r2SCAN run on Hf6CuTe2, (10-10) film, about 13 Å thick (on the ordered crystal's own axes), with Sn for the outermost Hf finished: electron work function = 4.4 eV
PBEsol run on LaAgCu, (110)-oriented film, roughly 8 angstroms thick, using the ordered phase's crystallographic axes, outermost lanthanum atoms replaced by scandium finished: electron work function = 3.1 eV